Calculated properties

DFT-PBEsol predicts that ordered Zr0.25Ti0.75N [Cmmm] has a V/N of 9.9 Å³ per atom.
r²SCAN+rVV10 predicts that a (10-1) slab of Bi2BrS4Sc [C2/m] has an ionisation energy of 6.61 eV.
DFT-r2SCAN predicts that Y4Mg3Sn intermetallic [R-3m] has a B_0 of 51 GPa.
DFT-r2SCAN predicts that Ti3InN [Pm-3m] has a density ρ of 6.13 g/cm^3, a decomposition energy (negative if stable) of 28 meV per atom, a cohesive energy (E_coh) of 5.22 eV per atom and a DOS at the Fermi level of 0.43 per eV per atom. In the lab, it shows a density of 6.15 g/cm³ (cubic, X-ray density).